Calculated properties

Task: estimate the hybrid DFT (HSE06) result for one H substituting for O in amorphous In-Ga-Zn oxide (In:Ga:Zn = 10:1:1) (averaged over 3 sites surrounded by 4 In) (remark: a learned potential made the glass; not checked against measurements).
Answer: reaction energy per H for filling the vacancy from H2 gas (negative = favorable), charge state +2 when empty and +1 when filled, Fermi level at the CBM -0.26 eV

Q: What does hybrid DFT (HSE06) give for one H substituting for O in amorphous In-Ga-Zn oxide (In:Ga:Zn = 5:1:3) (site average) (remark: a learned potential made the glass; not checked against measurements)?
A: The reaction energy per H for filling the vacancy from H2 gas (negative = favorable), charge state 0 when empty and +1 when filled, Fermi level at the CBM is -0.58 eV and the reaction energy per H for filling the vacancy from H2 gas (negative = favorable), charge state +2 when empty and +1 when filled, Fermi level at the CBM is -0.13 eV.

Task: estimate the hybrid DFT (HSE06) result for a single H substituting for one O in amorphous In–Ga oxide of composition In:Ga = 1:5 (averaged over 7 sites with neighbourhood 1 In + 2 Ga) (remark: a learned potential made the glass; not checked against measurements).
Answer: reaction energy per H for filling the vacancy from H2 gas (negative = favorable), charge state +2 when empty and +1 when filled, Fermi level at the CBM -1.39 eV

Task: estimate the HISS result for an O vacancy holding two H in amorphous In-Ga-Zn oxide (In:Ga:Zn = 4:2:3) (mean over sites) (remark: a learned potential made the glass; not checked against measurements).
Answer: reaction energy per H for filling the vacancy from H2 gas (negative = favorable), charge state 0 when empty and 0 when filled, Fermi level at the CBM 0.11 eV and reaction energy per H for filling the vacancy from H2 gas (negative = favorable), charge state +2 when empty and 0 when filled, Fermi level at the CBM -0.07 eV

Task: estimate the HISS result for an O vacancy holding two H in amorphous In-Ga-Zn oxide (In:Ga:Zn = 4:1:1) (mean over sites) (remark: a learned potential made the glass; not checked against measurements).
Answer: reaction energy per H for filling the vacancy from H2 gas (negative = favorable), charge state +2 when empty and 0 when filled, Fermi level at the CBM 0.20 eV

Task: estimate the hybrid DFT (HSE06) result for one H substituting for O in amorphous In-Ga-Zn oxide (In:Ga:Zn = 2:1:1) (site average) (remark: a learned potential made the glass; not checked against measurements).
Answer: reaction energy per H for filling the vacancy from H2 gas (negative = favorable), charge state 0 when empty and +1 when filled, Fermi level at the CBM -0.45 eV and reaction energy per H for filling the vacancy from H2 gas (negative = favorable), charge state +2 when empty and +1 when filled, Fermi level at the CBM -0.45 eV

Task: estimate the DD-PBE0 result for a single H substituting for one O in amorphous Ga–Zn oxide of composition Ga:Zn = 1:1 (site average) (remark: a learned potential made the glass; not checked against measurements).
Answer: reaction energy per H for filling the vacancy from H2 gas (negative = favorable), charge state 0 when empty and +1 when filled, Fermi level at the CBM 0.61 eV and reaction energy per H for filling the vacancy from H2 gas (negative = favorable), charge state +2 when empty and +1 when filled, Fermi level at the CBM -1.71 eV

Task: estimate the HSE06 (relaxed in HSE06) result for an O vacancy with two H inside, in amorphous InZnO (cation ratio In:Zn = 1:2) (site average) (remark: a learned potential made the glass; not checked against measurements).
Answer: reaction energy per H for filling the vacancy from H2 gas (negative = favorable), charge state 0 when empty and 0 when filled, Fermi level at the CBM 0.37 eV and reaction energy per H for filling the vacancy from H2 gas (negative = favorable), charge state +2 when empty and 0 when filled, Fermi level at the CBM 0.16 eV

Task: estimate the HSE06 (relaxed in HSE06) result for a single H substituting for one O in amorphous Ga–Zn oxide of composition Ga:Zn = 5:1 (site average) (remark: a learned potential made the glass; not checked against measurements).
Answer: reaction energy per H for filling the vacancy from H2 gas (negative = favorable), charge state 0 when empty and +1 when filled, Fermi level at the CBM 0.48 eV and reaction energy per H for filling the vacancy from H2 gas (negative = favorable), charge state +2 when empty and +1 when filled, Fermi level at the CBM -1.07 eV

Task: estimate the hybrid DFT (HSE06) result for an O vacancy holding one H in amorphous Ga-Zn oxide (Ga:Zn = 2:1) (mean over 10 sites with 2 Ga + 1 Zn around the site) (remark: a learned potential made the glass; not checked against measurements).
Answer: reaction energy per H for filling the vacancy from H2 gas (negative = favorable), charge state +2 when empty and +1 when filled, Fermi level at the CBM -0.93 eV

Q: What does hybrid DFT (HSE06) give for an O vacancy holding one H in amorphous InGaZnO4 of low density (5.53 g/cm³) (mean over 3 sites with 2 In + 1 Ga around the site) (remark: a learned potential made the glass; not checked against measurements)?
A: The reaction energy per H for filling the vacancy from H2 gas (negative = favorable), charge state 0 when empty and +1 when filled, Fermi level at the CBM is 0.15 eV and the reaction energy per H for filling the vacancy from H2 gas (negative = favorable), charge state +2 when empty and +1 when filled, Fermi level at the CBM is -0.99 eV.

Task: estimate the DFT (r2SCAN) result for an O vacancy with two H inside, in amorphous InGaO (cation ratio In:Ga = 2:1) (site average) (remark: a learned potential made the glass; not checked against measurements; only 4 of 8 sites gave a value).
Answer: reaction energy per H for filling the vacancy from H2 gas (negative = favorable), charge state 0 when empty and 0 when filled, Fermi level at the CBM 0.14 eV and reaction energy per H for filling the vacancy from H2 gas (negative = favorable), charge state +2 when empty and 0 when filled, Fermi level at the CBM 0.70 eV